Calculated properties

compound & space group & system & theory & defect formation enthalpy ΔHf [eV] \\
\hline
Mg4AlNbO8 & F-43m & neutral magnesium vacancy, 56-atom supercell, elemental reference states & r2SCAN+rVV10 & 8.8 \\
Mn2Rh9Cu & P4/mmm & neutral rhodium vacancy (site 1 of 4), 48-atom supercell, elemental reference states & r²SCAN & 1.7 \\
Sc10In3Sb3 & P-62m & neutral Sb vacancy, 32-atom cell, from the pure elements & PET-OMAD-S (machine-learned potential) & 3.9 \\
Sc2Zn3Si & Fmmm & neutral Sc vacancy (next to 2 Sc, 2 Si and 10 Zn), 36-atom cell, from the pure elements & PBEsol & 2.8 \\